First-principles data

marcasite-type OsSb2, (100) facet, 8.9 Å film
functional: HSE06
theoretical band gap: 0.00 eV
measured: bulk OsSb2 (Pnnm): band gap = 0.2 eV

InAlPSb in R3m, (11-20) surface, 4.3 Å film
functional: PBE+D3(BJ)
remark: doubtful: it includes the strain energy of another functional's geometry
surface energy: 0.63 J/m²

cubic RbCdF3, Ba-for-Rb substitution, 1 in 8
functional: r2SCAN
remark: doubtful
substitution energy: -1.10 eV

rocksalt PbS, As-for-S substitution, 1 in 16
functional: r2SCAN
substitution energy: 1.82 eV

tetragonal BaAg2As2 in I4/mmm, #139, neutral Ba-site vacancy, 25-atom cell, from the pure elements
functional: r²SCAN+SOC
remark: doubtful: it includes the strain energy of another functional's geometry
formation energy: 3.62 eV

monoclinic SnSSe in Cm, #8, 2D sheet, 2 layers
functional: HSE06@PBE
theoretical smallest direct gap: 1.450 eV

hexagonal TaW2C3 in P-6m2, #187, neutral W-site vacancy, 24-atom cell, from the pure elements
functional: PET-OMat-S (machine-learned potential)
formation energy: 6.64 eV

rhombohedral GeBiSbTe4 in R3m, #160, 2D sheet, 2 layers
functional: rev-vdW-DF2
remark: doubtful
work function: 4.48 eV

InSb3SeS2Te3, sheet
functional: revPBE
remark: doubtful
ionization energy: 5.37 eV

orthorhombic Y3TlZnAs2P2 in Cmm2, #35
functional: HSE06@PBE
theoretical band gap: 1.36 eV

monoclinic FeNiSi2 in P21, #4
functional: PBE
lattice constant a: 4.454 Å
lattice constant b: 4.475 Å
lattice constant c: 4.461 Å
density: 6.377 g/cm³
mean distance to the nearest neighbour: 2.312 Å
β of the conventional cell: 90.59 °

HfSiSn2O8 in Immm
functional: SevenNet-0 (machine-learned potential)
bulk modulus: 194 GPa

TaNb3C4 in P-6m2, neutral Ta vacancy, 32-atom cell
functional: PBE
density of states within about 0.4 eV of the Fermi level: 0.355 states/eV per atom

fcc Fe in Fm-3m, (001) surface, 7.0 Å film
functional: PBE
remark: not the ground state
largest spin moment on one atom: 2.690 μB

tetragonal In2GaP3 in I-4m2, #119, (100) facet, 8.1 Å film
functional: PBE
electron affinity: 3.90 eV

NiAs-type ZrTe in P63/mmc, (11-20) surface, 5.6 Å film
functional: PBE
mean distance to the nearest neighbour: 2.841 Å
distance between the film's outermost nuclei: 4.209 Å
shortest distance between two atoms: 2.769 Å